{"compound": "TaRuCoZn", "space_group": "F-43m", "method": "PET-OMat-S (machine-learned potential)", "bulk modulus [GPa]": 211}
{"compound": "ScZrIr2 intermetallic", "space_group": "Cmmm", "method": "MACE-MPA-0 (machine-learned potential)", "remark": "doubtful: it relaxed to a cell whose proportions differ from the given one's by over 8%", "bulk modulus [GPa]": 171}
{"compound": "TiNb3C2P2", "space_group": "P3m1", "method": "hybrid DFT (HSE06)", "bulk modulus [GPa]": 239}
{"compound": "CaMgPd6 intermetallic", "space_group": "P4/mmm", "method": "PET-MAD-S 1.6 (machine-learned potential)", "bulk modulus [GPa]": 110}
{"compound": "Al3PAs2", "space_group": "Cmc21", "method": "DFT-PBEsol", "bulk modulus [GPa]": 77}
{"compound": "Mg2PbGeN4", "space_group": "Pmn21", "method": "DFT-PBEsol", "bulk modulus [GPa]": 130}
{"compound": "AlIn2Se2S2", "space_group": "C2/m", "method": "PET-OMat-S (machine-learned potential)", "bulk modulus [GPa]": 47}
{"compound": "PbGe2Si2", "space_group": "R3m", "method": "PET-OMAD-S (machine-learned potential)", "bulk modulus [GPa]": 59}
{"compound": "Y4As3Sb", "space_group": "Cmmm", "method": "DFT-PBEsol", "bulk modulus [GPa]": 78}
{"compound": "ZrAuIn intermetallic", "space_group": "P63mc", "method": "PET-OMat-S (machine-learned potential)", "bulk modulus [GPa]": 92}
{"compound": "Zn4Pt2InAl", "space_group": "P-6m2", "method": "DFT-PBEsol", "bulk modulus [GPa]": 126}
{"compound": "Y4LiZn intermetallic", "space_group": "P4/mmm", "method": "DFT-PBEsol", "bulk modulus [GPa]": 43}
{"compound": "Ti6ZnAs2", "space_group": "P-62m", "method": "DFT-PBEsol", "bulk modulus [GPa]": 143}
{"compound": "CaPbF6", "space_group": "R-3", "method": "SevenNet-0 (machine-learned potential)", "remark": "doubtful: it relaxed to a cell whose proportions differ from the given one's by over 8%", "bulk modulus [GPa]": 15}
{"compound": "Pd2Au8InSn", "space_group": "P-1", "method": "SevenNet-l3i5 (machine-learned potential)", "bulk modulus [GPa]": 119}
{"compound": "sodium gold fluoride (NaAuF6)", "space_group": "R-3", "method": "vdW-DF-C09", "bulk modulus [GPa]": 33}